Simulation summary

K dissolved interstitially in a-SiCN:H with 21% H (midgap Fermi level) was studied in PBEsol on r2SCAN geometries (remark: not checked against measurements; the glass is a bond-switching model; the guest binds to a flaw of the glass in some cells), where its equilibrium charge state equals 1 e.